DFT results

With PET-OMAD-S (machine-learned potential), we obtain for Pt3SeTe5 [P31m] a minimum optical phonon frequency ω_min at the Γ point (imaginary modes negative) of 53.16 cm-1.